First-principles data

cubic CdS [F-43m, cubic] (2 GPa) was studied in GW (G0W0@PBE), where its calculated bandgap equals 2.23 eV. Experiment gives CdS (sphalerite, F-43m) at ambient pressure a band gap of 2.42 eV (298 K).

monoclinic ordered MgSe0.75Te0.25 [Cm, monoclinic] ((001)-plane biaxial strain: +3%) was studied in PBEsol, where its E(ε) − E(0) equals 8.393 meV atom⁻¹ and its mean in-plane normal stress in the tension-positive convention equals 1.596 GPa.

Within PBE, orthorhombic N2TaV [Pmm2, orthorhombic] is found to have an a of 2.789 Å, a b-axis length of 2.870 Å, a c lattice constant of 4.924 Å, a calculated density of 10.95 g/cc, a mean NN distance of 2.146 Å and a shortest N–neighbor distance in the first coordination shell of 2.133 Å.

hcp Y was studied in RPBE, where its electronic density of states near the Fermi level (within about 0.2 eV) equals 1.978 states/eV per atom, its mean carrier speed at the Fermi energy equals 2.587 10⁵ m/s, its Drude plasma energy ħω_p averaged over directions equals 3.941 eV, its basal-plane Drude plasma energy ħω_p equals 3.285 eV, its ħω_p,c equals 5.000 eV and its ρ0λ averaged over transport directions equals 10.38 10⁻¹⁶ Ω m².

Within PBE+D3, InGaNAs [P3m1] is found to have an electronic density of states near the Fermi level (within about 0.2 eV) of 0.329 states/eV per atom and a mean carrier speed at the Fermi energy of 4.507 10⁵ m/s.

rhombohedral Al4As2PSb [R3m, rhombohedral] (uniaxial ε_[0001] = +1%, ε⊥ = 0) was studied in PBE+D3(BJ), where its calculated minimum vertical band gap equals 0.718 eV.

buetschliite (C2CaK2O6) ((0001)-plane biaxial strain: -0.5%) was studied in SCAN, where its calculated bandgap equals 5.02 eV.

Within PBE, tetragonal PtSi [P4/nmm, tetragonal] is found to have an electronic density of states near the Fermi level (within about 0.2 eV) of 0.147 states/eV per atom.

hexagonal Fe2Si [P6_3/mmc, hexagonal] was studied in LDA, where its magnetization M equals 0.73 μB per atom.

Within r2SCAN, In2GaSb3 [Imm2] (-3% uniaxial strain along [010]) is found to have a longest In–X distance (X = first-shell neighbor) of 2.819 Å and an average Poisson strain of 0.794 %.

Within PW91, HfTa2TiSi4 [Pmmm] is found to have an electronic density of states near the Fermi level (within about 0.2 eV) of 0.482 states/eV per atom.

half-Heusler LuNiSb [F-43m] (+3.6% biaxial strain in the (111) plane) was studied in MACE-MPA-0 (machine-learned potential) (remark: without LO-TO splitting), where its highest phonon wavenumber at q = 0 (without LO–TO splitting) equals 187 cm-1.

Within BLYP, orthorhombic CoSe4V [Cmmm, orthorhombic] is found to have an electronic density of states near the Fermi level (within about 0.2 eV) of 1.139 states/eV per atom.

rhombohedral Cd2GaIn3O8 [R-3m, rhombohedral] was studied in MACE-MPA-0 (machine-learned potential), where its E_form equals -1.64 eV atom⁻¹.

trigonal Al2InSb3 [P3m1, trigonal] was studied in r2SCAN, where its compression modulus equals 52 GPa.

rhombohedral Co3Mn3S8 [R-3m, rhombohedral] ((0001)-plane biaxial strain: +2.4%) was studied in PBE, where its a equals 6.886 Å, its c lattice constant equals 16.37 Å, its calculated density equals 4.433 g/cc, its mean NN distance equals 2.228 Å, its shortest Mn–neighbor distance in the first coordination shell equals 2.371 Å and its longest Mn–X distance (X = first-shell neighbor) equals 2.375 Å.

Within PBE+D3(BJ), trigonal MoNbSe8W2 [P3m1, trigonal] ((0001)-plane biaxial strain: -3.6%) is found to have a strain along the (0001) plane normal of 1.594 %.

Within GW (G0W0@PBEsol), rock salt PbTe ((001)-plane biaxial strain: -2%) is found to have a calculated minimum vertical band gap of 0.937 eV. When unstrained PbTe (rocksalt, Fm-3m) is measured, the smallest direct gap is 0.32 eV (300 K, direct).

tetragonal AlAsIn2Sb2 [I-4m2, tetragonal] was studied in SCAN (remark: doubtful: it includes the strain energy of another functional's geometry), where its E_form equals -0.22 eV atom⁻¹.

Within rVV10, tetragonal O3PbZr [P4mm, tetragonal] (remark: doubtful: it includes the strain energy of another functional's geometry) is found to have an E_form of -2.70 eV atom⁻¹.

Within MACE-MPA-0 (machine-learned potential), Ge3Hf2SnO9 [P3m1] (remark: without LO-TO splitting) is found to have a highest phonon wavenumber at q = 0 (without LO–TO splitting) of 705 cm-1.

A sheet of WMoSe4 was studied in rev-vdW-DF2, where its electron affinity χ equals 3.73 eV.

orthorhombic AuInMg2 [Pmm2, orthorhombic] (+2% (010) biaxial strain, out-of-plane dimension fixed) was studied in PBE (remark: doubtful), where its E(ε) − E(0) equals 5.044 meV atom⁻¹.

cubic PdSi [Pm-3m, cubic] was studied in PBE, where its electronic density of states near the Fermi level (within about 0.2 eV) equals 0.341 states/eV per atom and its mean carrier speed at the Fermi energy equals 9.294 10⁵ m/s.